Computed values

Formula; Space group; Case; Theory; Remark; Result
orthorhombic MgSiO₃ perovskite; -; As(Mg) defect, 1-in-8 replacement; DFT (PBEsol); -; "net spin moment of the cell 1 μB; largest spin moment on one atom 0.285 μB"
FeSeO₃F; P2₁/c; neutral V(Se) defect, calculated in a cell of 48 atoms; DFT (PBEsol); not the ground state; "net spin moment of the cell 40 μB; largest spin moment on one atom 3.908 μB"
MgZn6O7; R3m; neutral Zn vacancy (site 1 of 6), 42-atom cell; PBE0; -; "net spin moment of the cell 2 μB; largest spin moment on one atom 0.551 μB"
Ca₂MnSbO₆; P2₁/m; Zn(Mn) defect, 1-in-4 replacement; DFT (PBEsol); not the ground state; "net spin moment of the cell 11 μB; largest spin moment on one atom 3.187 μB"
ordered In₀.₇₅Ga₀.₂₅P₀.₅As₀.₅; P4̄m2; neutral Ga(As) defect (site 3 of 3), calculated in a cell of 32 atoms; DFT-LDA; doubtful; net spin moment of the cell 0.000 μB
RuFeTe₄; P2/m; neutral V(Ru) defect, calculated in a cell of 24 atoms; WC; doubtful: the moment doesn't fit the electron count, so bands are partly filled on this k-mesh; "net spin moment of the cell 1.164 μB; largest spin moment on one atom 0.300 μB"
Zn2V3O8; C2/m; neutral O vacancy (site 1 of 3), 26-atom cell; r2SCAN+D3(BJ)-ATM; doubtful: the cells may be in different spin or electronic states, so their differences needn't come from the stated change; "net spin moment of the cell 2 μB; largest spin moment on one atom 0.901 μB"
rutile GeO2; P42/mnm; Be substituting for Ge, 1 in 8; r2SCAN+D3(BJ); doubtful: the moment doesn't fit the electron count, so bands are partly filled on this k-mesh; "net spin moment of the cell 1.66 μB; largest spin moment on one atom 0.213 μB"
lithium niobite (LiNbO₂); -; Co(Nb) defect, with 25% cobalt; DFT-LDA; doubtful: the cell isn't fully relaxed; "net spin moment of the cell 0.000 μB; largest spin moment on one atom 0.000 μB"
ordered In₀.₇₅Ga₀.₂₅As; Cm; Pb(Ga) defect (site 1 of 2), 1-in-6 replacement; r2SCAN meta-GGA; doubtful; "net spin moment of the cell 0.375 μB; largest spin moment on one atom 0.053 μB"
ordered In₀.₅Ga₀.₅S₀.₅Se₀.₅; R3m; neutral V(In) defect (next to 1 Ga and 3 S), calculated in a cell of 32 atoms; GAM; doubtful: the moment doesn't fit the electron count, so bands are partly filled on this k-mesh; "net spin moment of the cell 0.833 μB; largest spin moment on one atom 0.116 μB"
ordered MgS₀.₂Se₀.₈; Immm; P(S) defect, 1-in-7 replacement; AM05; -; "net spin moment of the cell 1.001 μB; largest spin moment on one atom 0.228 μB"